Computed values

LAK on r2SCAN geometries gives an O atom (bonded to 3 In at 2.06 to 2.12 Å) in InGaZnO4 in a low-density amorphous state at 4.75 g/cm³ (defect-free, melt-quenched sample 3) (remark: such values missed their lab check; a learned potential made the glass) a nuclear quadrupole coupling constant C_Q of ¹⁷O of 3.86 MHz.